First-principles data

cleavage of the Si–N bond of the silicon nitride cluster model Si(OH)3-NH2 by HF in aqueous solution, 1 further explicit water, etchant at 1 mol/L, associative path / r2SCAN-D4/SMD//B3LYP-D4 (remark: this method missed its lab check; the change with temperature is unreliable; another of the molecules may react from a side branch more easily; ωB97M-V's Si-N barriers are far below those from measured etch rates) / decadic logarithm of the Eyring–Polanyi rate per bond in s⁻¹ at 80 °C with etchant at 1 mol dm⁻³ 8.7
otherwise clean Si0.5Ge0.5(001)-2×1, strained to the lattice of Si (−2.0%), reaction SiHCl* → SiCl* + H* (decomposition of an adsorbed fragment; the group's H moves to a surface Ge atom that is bonded to its site) bridging neighbouring atoms of two dimers in one row (Si and Si), 2.36 nm² cell / transition-state theory on rev-vdW-DF2//r2SCAN+rVV10 (remark: r2SCAN+rVV10 missed its lab check on barriers; one random arrangement of the alloy; the reference surface relaxed to a lower form) / log10[k(400 °C)/s⁻¹] 6.6 / log10[k(600 °C)/s⁻¹] 8.2 / log10[k(800 °C)/s⁻¹] 9.1 / log10[k(1000 °C)/s⁻¹] 9.8
InP in #186, wurtzite phase, under uniaxial tensile stress in the [10-10] direction / r2SCAN / length of the most stretched In–P bond at 0% tensile strain 2.555 Å / length of the most stretched In–P bond at 1% tensile strain 2.564 Å / length of the most stretched In–P bond at 2.5% tensile strain 2.580 Å / length of the most stretched In–P bond at 5% tensile strain 2.608 Å / length of the most stretched In–P bond at 7.5% tensile strain 2.642 Å / length of the most stretched In–P bond at 10% tensile strain 2.681 Å
amorphous SiO2 slab bearing 4.1 OH per square nanometer of surface, band of the bend of OH bonded to Si (mixed with the motion of the slab's own bonds; the 3rd highest in wavenumber of 3 such; one mode per cell) at the reacting site after the step O-H* + O-MoCl4* → (O)2MoCl3* + HCl (earlier: MoCl5 binds at O-H and loses Cl as HCl), cell covering 1.5 square nanometres / PBEsol (remark: not checked against measurements; one small patch, and a learned potential made the glass; another conformer than in r2SCAN+rVV10; the product may have lower forms) / out-of-plane IR intensity per cell 0.7 km/mol
amorphous oxide with a metal composition of In:Ga:Zn = 5:1:6, In atom (bonded to 5 O; 3.05 Å from the defect) at interstitial H (charge -1; as a hydroxyl; nearest metals Zn at 2.4 Å, In at 2.4 Å, Zn at 2.4 Å, In at 2.5 Å and Zn at 2.9 Å) / r2SCAN (remark: such values missed their lab check, which had only other elements; a learned potential made the glass; the structure isn't a minimum in HSE06; it may ionize in a larger cell; metals trap two of the electrons, and in HSE06 such forms are almost never as stable as charge +1) / ¹¹⁵In nuclear quadrupole coupling constant (C_Q) 205 MHz / electric-field-gradient (EFG) asymmetry η 0.67
W monomer on Mo(110) with a quarter of the first-layer atoms replaced by Pt / transition-state theory on r2SCAN+rVV10 (remark: not checked against measurements; the added element's arrangement is assumed; the prefactor is assumed, and may be tenfold off) / kex per path, adatom ↔ surface atom (T = 25 °C) 5.7e-08 s⁻¹ / kex per path, adatom ↔ surface atom (T = 100 °C) 0.00049 s⁻¹ / kex per path, adatom ↔ surface atom (T = 250 °C) 15 s⁻¹ / kex per path, adatom ↔ surface atom (T = 400 °C) 4600 s⁻¹
non-crystalline In-Zn oxide of metal composition In:Zn = 2:1, O atom (neighbours Zn at 1.99 Å (which has 4 O), In at 2.09 Å (5 O), In at 2.14 Å (5 O), In at 2.21 Å (6 O)), quenched sample no. 6, free of defects / LAK ΔSCF on r2SCAN geometries (remark: not checked against measurements; a learned potential made the glass) / ΔEB(O 1s) with respect to the pristine-film O average 0.06 eV
bare Co(0001), reaction SiH2* → SiH* + H* (further dissociation; following SiH4 → SiH3* + H* and then SiH3* → SiH2* + H*; the grafted Si is bonded to three Co of the surface), 0.84 nm² cell / RPBE//r2SCAN+rVV10 (remark: not checked against measurements) / energy barrier 0.02 eV / activation energy for the back reaction 0.19 eV
Ni(tmeda)(CH3)Cl* + H* → Ni(tmeda)Cl* + CH4* over Ni(111), tmeda: tetramethylethylenediamine / harmonic transition-state theory on r2SCAN+rVV10//rev-vdW-DF2 (remark: the same calculation in rev-vdW-DF2 missed its lab check on barriers; only an estimate, as no saddle converged; further bonds break past the saddle) / lg(kf/s⁻¹) at 200 °C, site-normalised, unit coverages 5.8 / lg(kf/s⁻¹) at 300 °C, site-normalised, unit coverages 7.1 / lg(kf/s⁻¹) at 400 °C, site-normalised, unit coverages 8.0 / log10(k_rev/s⁻¹) at 300 °C, per site at unit coverages -1.8
gaseous RuH(PF3), name: hydrido(trifluorophosphine)ruthenium / G0W0@ωB97X-D3(BJ)//ωB97X-D3(BJ) (remark: not checked against measurements) / BE of occupied level 13 (levels counted from the highest, degeneracies grouped) 18.7 eV / BE of occupied level 14 (levels counted from the highest, degeneracies grouped) 21.9 eV / BE of occupied level 15 (levels counted from the highest, degeneracies grouped) 37.5 eV / BE of occupied level 16 (levels counted from the highest, degeneracies grouped) 39.0 eV
monoclinic HfO2 in #14, F dopant on an O site complexed with a La dopant on a Hf site (FO–LaHf), charge -2, on the O site with 3 Hf at 2.04 to 2.14 Å, atom: Hf with 1 F at 2.07 Å and 6 O at 2.11 to 2.29 Å, 2.1 Å from the defect / PBEsol ΔSCF on r2SCAN geometries (remark: such values missed their lab check, which had only other elements; the frozen core may make Hf's shifts 10 to 20% too large) / Hf 4f core-electron binding energy shift (ΔCEBE) relative to the pristine lattice -1.12 eV
amorphous oxide with a metal composition of In:Ga:Zn = 1:3:2, Ga atom (neighbours O at 1.82, 1.82, 1.84 and 1.93 Å; nearest metal Zn at 2.82 Å; 3.68 Å from the defect) at an O vacancy (charge +2; the missing O was bonded to 1 In, 1 Ga and 2 Zn; nearest metals Ga at 2.0 Å, Zn at 2.1 Å, Zn at 2.5 Å, In at 2.7 Å and Ga at 3.5 Å) / LAK ΔSCF on r2SCAN geometries (remark: not checked against measurements; a learned potential made the glass; includes a lasting rearrangement of the glass; without the cell's charged background, about 0.2 eV higher per unit of positive charge) / ΔEB(Ga 2p) with respect to the pristine-film Ga average 0.19 eV
a-Al2O3/a-InGaZnO4 stack, Zn atom (bonded to 3 O at 1.90 to 1.92 Å; 2.7 Å from the defect's centre; 1.7 Å into the amorphous InGaZnO4 from the interface) at an O vacancy with added S (charge +6; 2.3 Å into the amorphous InGaZnO4 from the interface) in a stack / r2SCAN ΔSCF on HSE06 geometries (remark: atoms' shifts narrowly missed their lab check; one small model of the interface; includes a wider rearrangement of the stack; an unsure alignment; atoms move off their sites; the passivant doesn't stay bonded at the defect) / XPS binding-energy shift of Zn 2p from the same atom's defect-free value 1.33 eV
ZB GaAs, Be dopant on a Ga site complexed with a vacancy on the As sublattice (BeGa–VAs), total spin moment of 0 μB in the 0 charge state and 1 μB in the -1 charge state, with a metastable structure in the 0 charge state / DD-r2SCAN (remark: one charge is never the lowest (negative U)) / (0/−1) thermodynamic transition level above the valence band edge 1.06 eV / (0/−1) thermodynamic transition level below the conduction band edge 0.29 eV
non-crystalline In-Ga oxide of metal composition In:Ga = 1:2, O atom (bonded to 1 In and 2 Ga; 3.01 Å from the defect) at an O vacancy (charge +2; the missing O was bonded to 1 In and 2 Ga; nearest metals Ga at 2.1 Å, Ga at 2.2 Å, In at 2.9 Å, In at 3.3 Å and Ga at 3.4 Å) / HSE06 on r2SCAN geometries (remark: such values missed their lab check; a learned potential made the glass) / ¹⁷O quadrupole coupling C_Q (eQV_zz/h) 4.96 MHz
HfZrO4 in Pc, Si on Hf's site next to W on Hf's site, polar orthorhombic phase, Hf and Zr in alternate (001) planes, charge -1, spin 3/2, about C1 symmetry / r2SCAN on HSE06 geometries / sum of Hf atomic spin populations 0.04 electrons / sum of O atomic spin populations 0.66 electrons / sum of Si atomic spin populations 0.00 electrons / sum of W atomic spin populations 2.13 electrons / sum of Zr atomic spin populations 0.17 electrons
aqueous [Fe(C3H4N2)3(H2O)3]³⁺, octahedral, sextet, ligand bound by 3 ring N, protonated at ring N ×3; ligand, in any protonation state: imidazole / B3LYP-D4/C-PCM with no outer waters / highest vibrational wavenumber in the harmonic approximation 3810 cm-1
two parallel WSi2N4 layers sliding from AbBcBbA BcCaCcB to AbBcBbA CaAbAaC registry, -4% equibiaxial strain, bottom-up stacking notation, uppercase anions / LDA (remark: not checked against measurements) / line energy of a shear domain wall in the Frenkel-Kontorova model 1.296 eV/nm / line energy of a tensile domain wall in the Frenkel-Kontorova model 2.262 eV/nm / tensile domain wall thickness in the FK model 17.00 nm
isolated Pt adatom on Ag(111) under 1.5% biaxial tensile strain / r2SCAN+rVV10 (remark: this method missed its lab check on metal adatoms) / adatom adsorption energy, E_ads = E(slab+atom) − E(slab) − E(atom) -4.078 eV
the reaction Ru(CH2CHCHCH2)(PhEt)* → Ru(cyclo[C(CHCH3)CHCHCHCHCH])(CH2CHCHCH2)* + H* on Ru(0001) precovered with 0.6 PhEt per nm², 1.59 nm² cell, PhEt: ethylbenzene / rev-vdW-DF2 (remark: the barrier may be far too high, as the path may not begin at the reactant's lowest pose) / magnitude of the imaginary frequency at the transition state in the rigid-slab approximation 829 cm-1 / q_Bader(ads) at the TS -0.62 e / zero-point energy contribution to the forward activation barrier -0.14 eV
(10-10) surface of GaN with one NH2 group bonded to each outermost gallium and one hydrogen atom to each outermost nitrogen, band of the rock of NH2 bonded to Ga (the lower in wavenumber of 2 such; one mode per cell) at the reacting site after the step N-H* + HfCl4 → N-HfCl3* + HCl, cell covering 1.0 square nanometres / PBEsol (remark: not checked against measurements; the product may have lower forms; rough, from few k-points) / infrared intensity per cell, sum of the two in-plane polarizations 99 km/mol
IrSi in Pnma, dissolved Ca, rich limits set by the pure elements or spontaneous vacancies, ignoring other compounds / r2SCAN (remark: this method missed its lab check; may not be converged with the cell's size; this route is in doubt) / equilibrium Ea for Si-vacancy-assisted diffusion from the ground-state site, Ir-rich 2.44 eV / equilibrium Ea for Si-vacancy-assisted diffusion from the ground-state site, Si-rich 6.19 eV
rhombohedral LaAlO3, Hf dopant on an Al site complexed with a vacancy on the La sublattice (HfAl–VLa), charge-state-specific ground-state geometry / DD-r2SCAN (remark: rough, as the host's stress is far from linear; not checked against measurements) / relaxation volume in charge state -1 with the Fermi level at the valence band maximum 14.4 Å³ / relaxation volume in charge state -1 with the Fermi level at the conduction band minimum 15.8 Å³
amorphous oxide with a metal composition of In:Ga:Zn = 10:1:1, O atom (bonded to 4 In; 3.57 Å from the defect) at an O vacancy with one H 2.6 Å away (charge -1; as H on metal; the missing O was bonded to 3 In; the metals nearest to the vacant site are In at 1.9 Å, In at 2.2 Å, In at 2.3 Å, In at 2.9 Å and Zn at 3.2 Å) / LAK on r2SCAN geometries (remark: such values missed their lab check; a learned potential made the glass; it may ionize in a larger cell; metals trap two of the electrons, and in HSE06 such forms are almost never as stable as charge +1) / ¹⁷O quadrupole coupling C_Q (eQV_zz/h) 1.20 MHz
rock-salt SrO with 8 Ba for Sr in 16 formula units, one quasi-random cell, stress-free, space group P1, pseudocubic axes a ≤ b ≤ c, single domain at 0 K and fixed strain / r2SCAN+rVV10 with PBEsol's Born charges and ε∞ (remark: this method missed its lab check) / minimum eigenvalue of the total (electronic + ionic) dielectric tensor 33.4 / median eigenvalue of the static permittivity tensor εs 37.5 / largest eigenvalue of the static dielectric tensor 42.6
non-crystalline In-Ga oxide of metal composition In:Ga = 1:1, O atom (bonded to 1 In and 2 Ga at 1.80 to 2.18 Å), quenched sample no. 6, free of defects / r2SCAN with semicore states (remark: such values missed their lab check; a learned potential made the glass) / ¹⁷O quadrupole coupling C_Q (eQV_zz/h) 5.27 MHz
amorphous oxide with a metal composition of In:Ga:Zn = 4:1:1, O atom (bonded to 1 In, 1 Ga and 1 Zn; 3.97 Å from the defect) at interstitial H (charge -1; as H on metal; nearest metals In at 1.9 Å, In at 2.0 Å, In at 2.7 Å, In at 2.9 Å and In at 3.5 Å) / LAK on r2SCAN geometries (remark: such values missed their lab check; a learned potential made the glass; usually not the lowest form at this charge) / ¹⁷O quadrupole coupling C_Q (eQV_zz/h) 3.98 MHz
the reaction MoCl5* + SiI3* → MoCl4* + SiClI3* on Mo/Si-terminated tetragonal MoSi2(110) / harmonic transition-state theory on r2SCAN+rVV10//rev-vdW-DF2 (remark: the same calculation in rev-vdW-DF2 missed its lab check on barriers) / lg(kf/s⁻¹) at 200 °C, site-normalised, unit coverages 1.4 / lg(kf/s⁻¹) at 300 °C, site-normalised, unit coverages 3.4 / lg(kf/s⁻¹) at 400 °C, site-normalised, unit coverages 4.9 / log10(k_rev/s⁻¹) at 300 °C, per site at unit coverages 2.9
amorphous oxide with a metal composition of In:Ga:Zn = 3:2:1, O atom (bonded to 2 In and 1 Zn; to 3 In and 1 Zn without the defect; 2.79 Å from the defect) at an O vacancy (charge +2; the missing O was bonded to 2 In and 1 Ga; nearest metals Ga at 2.3 Å, In at 2.5 Å, In at 2.6 Å, Zn at 2.9 Å and In at 3.1 Å) / LAK on r2SCAN geometries (remark: such values missed their lab check; a learned potential made the glass) / ¹⁷O quadrupole coupling C_Q (eQV_zz/h) 2.71 MHz
Ni adatom on freestanding monolayer 2H-WS2 under 2% biaxial tensile strain / HSE06 / favored charge state with the Fermi energy at the gap centre 0.00 e / upper limit of the stable charge-state range 1 e / minimum stable charge state 0.00 e
monolayer AlGaSe2Te in the α-In2Se3 structure (bottom to top: Se-Al-Te-Ga-Se), reversed form (fourfold metal above) on the polar form's lattice, polar form being the one with its fourfold metal below / r2SCAN (remark: not checked against measurements; the gap closes away from the polar form, so it's sensitive to the k-mesh; the polar form is unstable) / total energy minus that of the polar structure -361.20 meV per 5-atom cell
amorphous In-Ga oxide (In:Ga = 1:5), O atom (bonded to 3 Ga; 3.41 Å from the defect) at an O vacancy (charge 0; the missing O was bonded to 3 Ga; nearest metals Ga at 1.4 Å, Ga at 1.7 Å, Ga at 2.8 Å, Ga at 3.1 Å and Ga at 3.3 Å) / r2SCAN (remark: such values missed their lab check; a learned potential made the glass; includes a lasting rearrangement of the glass) / ¹⁷O quadrupole coupling C_Q (eQV_zz/h) 3.37 MHz / electric-field-gradient (EFG) asymmetry η 0.59